Calculated properties

reaction step Ta(NH)Cl5(ad) → Ta(HCl)NCl4(ad) over ε-TaN(10-11) with nitrogen termination
functional: harmonic transition-state theory on optB88-vdW//rev-vdW-DF2
remark: the same calculation in rev-vdW-DF2 missed its lab check on barriers; the path may rise further; only an estimate, as no saddle converged
log10 of the forward rate constant in s⁻¹ at 200 °C: 4.4
log10 of the forward rate constant in s⁻¹ at 300 °C: 6.4
log10 of the forward rate constant in s⁻¹ at 400 °C: 7.9
log10(k_rev/s⁻¹) at 300 °C: 13.1